r2SCAN meta-GGA run on F on O's site in amorphous In-Ga-Zn oxide (In:Ga:Zn = 2:1:3), at an O site originally bonded to Zn at 1.89 Å, In at 2.05 Å, In at 2.12 Å (remark: a learned potential made the glass; not checked against measurements; one site in one model; in a larger cell the conduction band may take its electrons; includes a lasting rearrangement of the glass) finished: E_c − ε(-/+) = -1.21 eV
ωB97M-V/SMD//B3LYP-D4 run on aqueous reaction between the OH⁻ anion and Ge(OH)3-H that breaks the Ge–H bond, 3 further explicit waters, etchant at 1 mol/L, associative path (remark: this method missed its lab check; ωB97M-V's barriers for Ge and SiGe are far above those from measured etch rates) finished: gas-phase electronic contribution to the activation free energy at 25 °C = -39.4 kJ mol⁻¹, ΔΔG‡_solv (continuum model, 25 °C) = 73.9 kJ mol⁻¹, zero-point energy contribution to the Gibbs free energy of activation at 25 °C = 6.6 kJ mol⁻¹, thermal contribution to the activation enthalpy (excluding zero-point energy) at 25 °C = -3.8 kJ mol⁻¹, ΔG‡ − ΔH‡ at 25 °C (entropic term, −TΔS‡) = 55.8 kJ mol⁻¹
r2SCAN on HSE06 geometries run on AlN, C–vacancy complex (C_N–V_N), charge +1, spin 1/2, about Cs symmetry, nucleus: Al with 3 N at 1.83 to 1.85 Å, with the most spin, mean of 2 alike (remark: the isotropic part lacks core polarization) finished: a_iso(²⁷Al) = 65.8 MHz, axial part b of the aluminum-27 hyperfine interaction (A∥ = A_iso + 2b) = 12.3 MHz
rev-vdW-DF2 run on dissociation step *Al(CH3)Cl2 → *AlCl2 + *CH3 on the (111) facet of Rh finished: length of the breaking Al-C bond in the transition state = 2.37 Å, absolute value of the transition-state imaginary frequency, frozen slab = 32 1/cm, q_Bader(ads) at the TS = 0.47 e, ZPE correction to E_a,fwd = -0.02 eV
DFT (PBEsol) run on Ge, W hopping between interstitial positions, path: the lowest for long-range travel, charge 0 (remark: a change of spin could lower the barrier) finished: diffusion energy barrier = 0.84 eV
CCSD(T)//ωB97X-D3(BJ) run on dipolar dissociation (DD) channel e⁻ + IrOCl4 → Cl⁻ + [IrOCl3]⁺ + e⁻ (gas phase) (remark: not checked against measurements; some of this molecule's thresholds have a large triples correction) finished: reaction threshold energy from thermochemistry at 0 K = 7.81 eV
rev-vdW-DF2 run on Ag_Cu defect 5.4 Å below the Cu(100) surface (remark: this method missed its lab check on pure metals) finished: Ag-for-Cu substitution energy vs. solid silver and copper = 0.41 eV
ωB97X-D3(BJ) run on gas-phase reaction WCl5 + Si(NH2)4 → W(NHSi(NH2)3)Cl4 + HCl, second reactant: a molecular model of an amino group; surface modeled: silicon nitride finished: interatomic distance R(H-Cl) of the newly created bond in the second product = 1.28 Å, H–Cl Mayer bond order in the second product (new bond) = 0.99
RPBE//r2SCAN+rVV10 run on N-adsorbed Ni(100) (θ = 12.5 N/nm², initially adsorbate-free surface), reaction N(g) → N(surface), 0.96 nm² cell (remark: r2SCAN+rVV10 missed its lab check; a lower structure may exist; a rebuilt layer, which a real surface needn't reach; its electronic state is in doubt; the slab may be too thin) finished: integral reaction energy at this coverage, averaged from zero coverage = -4.94 eV
HISS run on two-Hf-backed O dangling-bond trap near the amorphous HfO2/single-layer MoS2 interface, 1.2 Å into the amorphous HfO2 from interface 1, Fermi level at the VBM of monolayer MoS2, against H2 molecules (remark: one site in one model; not checked against measurements) finished: formation energy in charge state +1, referenced to the H-passivated site = 2.45 eV, formation energy in charge state 0, referenced to the H-passivated site = 3.05 eV, formation energy in charge state -1, referenced to the H-passivated site = 3.24 eV
ωB97M-V//ωB97X-D3(BJ) run on reaction Zr(SH)2(g) → Zr(SH)(g) + SH(g) (remark: not checked against measurements; a ground state's spin is unsure) finished: BDE(0 K) = 4.10 eV
r2SCAN-D4//ωB97X-D3(BJ) run on gas-phase ion-pair formation e⁻ + PH2Ph → PH2⁻ + Ph⁺ + e⁻ (remark: not checked against measurements) finished: reaction threshold energy from thermochemistry at 0 K = 10.31 eV